Crystal & Symmetry & Theory & Result \\
\hline
Rb$_{2}$Ir$_{3}$NbO$_{12}$ & No. 5 & r2SCAN & Rb 4p orbital occupancy per atom 6.0; E$_{F}$-referenced center of mass of the occupied Rb 4p partial DOS -10.09 eV; Ir 5d orbital occupancy per atom 6.1; E$_{F}$-referenced center of mass of the occupied Ir 5d partial DOS -5.13 eV; Nb 4d orbital occupancy per atom 2.6; E$_{F}$-referenced center of mass of the occupied Nb 4d partial DOS -4.66 eV \\
Sr$_{2}$MgAu$_{3}$Al$_{4}$ & No. 115 & r2SCAN & interband ε$_{2}$ at 3 eV 8.7; interband ε$_{2}$ at 5 eV 4.9 \\